First-principles data

Compound & Space group & Case & Method & Remark & Result & expt. \\
\hline
Al5GaN5As & P1 & +1.2% biaxial strain in the (001) plane & DFT-HSE06 & - & calculated bandgap energy 1.73 eV & - \\
AlY$_2$BN$_4$ & P$\bar{6}$m2 & - & vdW-DF3-opt1 & doubtful: it includes the strain energy of another functional's geometry & E$_f$ -0.60 eV/atom & - \\
C$_8$H$_9$NOS & P$\bar{1}$ & at a pressure of 3 GPa & HISS & - & calculated bandgap energy 4.81 eV & - \\
C$_{34}$H$_{54}$Te$_2$ & P$\bar{1}$ & - & HSE06+D3 & - & calculated bandgap energy 2.75 eV & - \\
Sc4PtNi2Ge & R-3m & - & MACE-MPA-0 (machine-learned potential) & without LO-TO splitting & highest phonon wavenumber at q = 0 (without LO–TO splitting) 229 cm⁻¹ & - \\
Ca$_4$Sr$_4$Ba & I4/mmm & - & DFT-HSE06 & - & E$_f$ 0.01 eV/atom & - \\
Ca3HfTiO7 & I4mm & at 8 GPa & GW (G0W0@r2SCAN) & - & calculated direct band gap 4.228 eV & - \\
IrHfSb & P4$_2$/mmc & - & DFT-r2SCAN & - & volume 21.4 Å^3/atom & - \\
CuGaSiTe4 & I-4 & - & DFT-r2SCAN & - & effective mass of electrons 0.45 m₀ & - \\
ScIr2Cd & Fm-3m & on the lattice of ScIr2In & LDA (VWN) & - & density of states within about 0.2 eV of the Fermi energy 0.537 states/eV per atom; Fermi-surface average of v$_F$ 5.988 10⁵ m/s & - \\
LiNbO3-type TaLiO$_3$ & - & ε = +2% along [1$\bar{1}$00], all other strain components zero & HSE06+BSE & - & binding energy of the first direct exciton 0.520 eV; index of refraction at 589 nm (excitons included) 2.291 & unstrained TaLiO3 (R3c): refractive index = 2.175 (single crystal, at 589 nm) \\
CdGeO$_3$ & R$\bar{3}$c & in the ZnGeO$_3$ lattice & optB86b-vdW & - & directionally averaged hole effective mass (harmonic mean) 1.656 m₀ & - \\
AlZnAgSc & F$\bar{4}$3m & - & r2SCAN+rVV10 & - & density of states within about 0.2 eV of the Fermi energy 0.282 states/eV per atom; Fermi-surface average of v$_F$ 8.472 10⁵ m/s & - \\
MnCa$_2$SbO$_6$ & C2/m & [001], [010] shear strain component = +1.2% & DFT-HSE06 & not the ground state & effective mass of electrons 1.31 m₀ & - \\
Cd3Zn5S6Te2 & P3m1 & -1.6% biaxial strain in the (0001) plane & DFT-HSE06 & - & calculated direct band gap 1.055 eV; elastic strain energy 4.398 meV/atom; mean biaxial stress (tension positive) -1.854 GPa & - \\
Nb$_5$B$_6$ & Cmmm & - & mBEEF & - & density of states within about 0.4 eV of the Fermi energy 0.276 states/eV per atom & - \\
Ru$_2$Mo$_3$ & R$\bar{3}$m & - & HISS & - & calculated bandgap energy 0.00 eV & - \\
Rb$_2$CsPO$_4$ & I$\bar{4}$2m & - & vdW-DF-cx & - & volume 20.2 Å^3/atom & - \\
Au$_5$Mn$_3$ & Cmmm & at a pressure of 6 GPa & DFT-r2SCAN & - & cell length a 7.140 Å; cell parameter along the c axis 4.267 Å; mass density 14.76 g/cm³; average nearest-neighbour interatomic distance 2.725 Å; average of the 12 shortest interatomic distances from the Mn site 2.859 Å & - \\
Al$_3$PtTiTa & P6$_3$mc & - & DFT-HSE06 & - & density of states within about 0.4 eV of the Fermi energy 0.505 states/eV per atom & - \\
CrRu2ZnN & P4/mmm & - & DFT-PBEsol & - & mass density 9.225 g/cm³; average nearest-neighbour interatomic distance 2.104 Å; cell length a 3.978 Å; cell parameter along the c axis 3.794 Å; average of the 2 shortest interatomic distances from the Ru site 1.989 Å & - \\
NbVRu$_3$Ge$_2$ & #160 & - & DFT-PBEsol & - & volume 14.9 Å^3/atom & - \\
C$_4$H$_{10}$N$_4$O$_2$ & P$\bar{1}$ & at a pressure of 4 GPa & r2SCAN+D3(BJ) & doubtful: the cell isn't fully relaxed & volume 7.0 Å^3/atom & - \\
Co$_2$La$_2$Mg & Cmmm & ferromagnetic order & SCAN+rVV10 & doubtful: it includes the strain energy of another functional's geometry & E$_f$ -0.05 eV/atom & - \\
Zn$_2$Rh$_4$TiGe & P4/mmm & P4/mmm ordering, 100% unlike pairs & HISS & - & density of states within about 0.4 eV of the Fermi energy 0.211 states/eV per atom & - \\
AlNiW & Cmmm & - & DFT (LDA) & - & density of states within about 0.2 eV of the Fermi energy 0.635 states/eV per atom & - \\
Tl$_4$Se$_5$Te & I4/m & at a pressure of 1 GPa & DFT-r2SCAN & - & cell length a 9.639 Å; cell parameter along the c axis 5.908 Å; mass density 8.107 g/cm³; average nearest-neighbour interatomic distance 2.903 Å; min. Tl–1NN distance 2.964 Å; first-shell Tl bond distance (max.) 3.164 Å & - \\
ZrCo2Al & Fm-3m & on the lattice of ZrCo2Ga & DFT (LDA) & - & calculated bandgap energy 0.00 eV & - \\
CdBr$_2$ & - & two-dimensional (2D) nanosheet, +2% in-plane uniaxial strain perpendicular to the shortest lattice vector & DFT-HSE06 & - & E$_{vac}$ − E$_{VBM}$ 7.99 eV & - \\
LiS & Fm-3m & - & DFT-r2SCAN & - & mass density 2.075 g/cm³; average nearest-neighbour interatomic distance 2.499 Å; cell length a 4.998 Å; minimum distance from Li to any other atom 2.499 Å & - \\
Ti$_2$AlAuO$_6$ & P4/mmm & - & DFT-PBEsol & - & frequency of the lowest Γ-point optical mode (negative values denote imaginary frequencies) -354.9 cm⁻¹ & - \\
SnCu$_5$Si & P4/mmm & ε = -3% along [110], all other strain components zero & PET-OMat-S (machine-learned potential) & - & elastic strain energy 6.189 meV/atom; uniaxial stress (tension positive) -4.905 GPa & - \\